Simulation summary

HSE06 with spin-orbit coupling predicts that Li1 N1 Sr1 (P4_2/mmc) has a ΔEg (smallest vertical gap minus band gap, HSE06 with SOC) of 0.59 eV and a SOC-induced band gap narrowing (HSE06) of 0.00 eV.
DFT-PBE predicts that Sc1 Si3 (Pm-3m) has a magnetic moment of 0.00 Bohr magnetons per atom.